Calculated properties

binary-encounter-Bethe (BEB) theory on G0W0 levels//ωB97X-D3(BJ) predicts that gaseous ICl (name: iodine monochloride) (remark: not checked against measurements) has a Maxwell-averaged electron ionisation rate coefficient ⟨σv⟩ at T_e = 2 eV of 3.1e-16 m³/s, a Maxwell-averaged electron ionisation rate coefficient ⟨σv⟩ at T_e = 3 eV of 2.5e-15 m³/s, a Maxwell-averaged electron ionisation rate coefficient ⟨σv⟩ at T_e = 5 eV of 1.5e-14 m³/s and a Maxwell-averaged electron ionisation rate coefficient ⟨σv⟩ at T_e = 10 eV of 7.1e-14 m³/s. binary-encounter-Bethe (BEB) theory on G0W0 levels//ωB97X-D3(BJ) predicts that gaseous SnHCl2 (name: dichlorohydridotin) (remark: not checked against measurements) has a Maxwell-averaged electron ionisation rate coefficient ⟨σv⟩ at T_e = 2 eV of 3.1e-16 m³/s, a Maxwell-averaged electron ionisation rate coefficient ⟨σv⟩ at T_e = 3 eV of 2.7e-15 m³/s, a Maxwell-averaged electron ionisation rate coefficient ⟨σv⟩ at T_e = 5 eV of 1.8e-14 m³/s and a Maxwell-averaged electron ionisation rate coefficient ⟨σv⟩ at T_e = 10 eV of 8.9e-14 m³/s. binary-encounter-Bethe (BEB) theory on G0W0 levels//ωB97X-D3(BJ) gives gaseous Mo(CO)4(CNMe) (name: tetracarbonyl(methyl isocyanide)molybdenum) (remark: not checked against measurements) a Maxwell-averaged electron ionisation rate coefficient ⟨σv⟩ at T_e = 2 eV of 1.6e-15 m³/s, a Maxwell-averaged electron ionisation rate coefficient ⟨σv⟩ at T_e = 3 eV of 8.4e-15 m³/s, a Maxwell-averaged electron ionisation rate coefficient ⟨σv⟩ at T_e = 5 eV of 4.1e-14 m³/s and a Maxwell-averaged electron ionisation rate coefficient ⟨σv⟩ at T_e = 10 eV of 1.8e-13 m³/s. binary-encounter-Bethe (BEB) theory on G0W0 levels//ωB97X-D3(BJ) gives gaseous MgCp2(OH2) (name: aquabis(cyclopentadienyl)magnesium) (remark: not checked against measurements) a Maxwell-averaged electron ionisation rate coefficient ⟨σv⟩ at T_e = 2 eV of 1.9e-15 m³/s, a Maxwell-averaged electron ionisation rate coefficient ⟨σv⟩ at T_e = 3 eV of 1.1e-14 m³/s, a Maxwell-averaged electron ionisation rate coefficient ⟨σv⟩ at T_e = 5 eV of 5.5e-14 m³/s and a Maxwell-averaged electron ionisation rate coefficient ⟨σv⟩ at T_e = 10 eV of 2.4e-13 m³/s.